ordered K₂PbSTe₀.₅Se₀.₅ [Pm, No. 6]
functional: DFT-HSE06
remark: doubtful: it includes the strain energy of another functional's geometry
mixing enthalpy with respect to P21/m K₂PbSSe and P21/m K₂PbSTe: 1.848 meV/atom